Calculated properties

Mg2BiSbO6 (space group R-3) was studied in SevenNet-0 (machine-learned potential), where its lowest optical-branch frequency at the BZ center (negative for an imaginary mode) equals 92.51 cm^-1. trigonal HfTiSnO$_6$ (space group No. 149) was studied in PBEsol, where its lowest optical-branch frequency at the BZ center (negative for an imaginary mode) equals 63.08 cm^-1, its direction-averaged optical dielectric constant equals 5.630, its static refractive index n(0) averaged over directions equals 2.373 and its signed birefringence (n$_ε$ − n$_ω$) equals -0.223. tetragonal TiNb$_2$CN$_2$ (space group No. 107) was studied in PET-OMAD-S (machine-learned potential) (remark: without LO-TO splitting), where its highest optical phonon frequency at Γ equals 649 cm^-1. Within r²SCAN, trigonal YAgSeS (space group No. 156) (1 + 1 superlattice) is found to have a direction-averaged hole mass m$_h$ (harmonic mean) of 0.434 m0 and a highest phonon frequency at q = 0 for the cell used in the calculation of 238.3 cm^-1. Ca2AuCuP2 (space group P-6m2) (-1% biaxial strain in the (10-10) plane) was studied in r²SCAN, where its lowest optical-branch frequency at the BZ center (negative for an imaginary mode) equals 73.99 cm^-1. orthorhombic Ti$_2$Cr (space group No. 63) (+1.2% uniaxial strain along [010]) was studied in PET-MAD-S 1.6 (machine-learned potential) (remark: without LO-TO splitting), where its highest optical phonon frequency at Γ equals 269 cm^-1. Within PET-MAD-S 1.6 (machine-learned potential), Zn6SSe4Te (space group P3m1) is found to have a G$_H$ of 28.77 GPa, a modulus of elasticity (Hill average) of 74.40 GPa, an elastic stiffness coefficient c$_{11}$ of 99.65 GPa, an elastic stiffness coefficient c$_{12}$ of 42.92 GPa, an elastic stiffness coefficient c$_{13}$ of 33.90 GPa and an elastic stiffness coefficient c$_{33}$ of 118.6 GPa. Within PBEsol, orthorhombic strontium indium oxide (SrIn$_2$O$_4$) (space group No. 63) is found to have an enthalpy of formation of -2.01 eV per atom.